Simulation summary

[r²SCAN+rVV10] Ti4PtS10 [C2/m]: V/N = 19.3 A^3/atom
[DFT-PBEsol] GdHgGa [P6_3/mmc, no. 194], uniaxial strain ε = +1% along [1-100]: V/N = 22.0 A^3/atom
[DFT (LDA)] CS2 [Pa-3, no. 205]: V/N = 22.3 A^3/atom
[DFT (r2SCAN)] CuSnSb2 [I-42d], at 4.5 GPa: V/N = 27.5 A^3/atom